Simulation summary

Formula, Case, Method, Remark, Gibbs free energy of activation ΔG‡ at 80 °C for the greatest climb from the reactants or any previously reached minimum [kJ/mol], lg(k/s⁻¹) per bond from Eyring theory at 80 °C and c(etchant) = 1 mol/L
Si–N bond cleavage by aqueous HF2⁻ in the silicon nitride cluster model Si(NHSiH3)3-NH2, "with 3 extra explicit water molecules and 1 M etchant, via an associative route", ωB97M-V/SMD//B3LYP-D4, this method missed its lab check; the change with temperature is unreliable; ωB97M-V's Si-N barriers are far below those from measured etch rates, 45.7, 6.1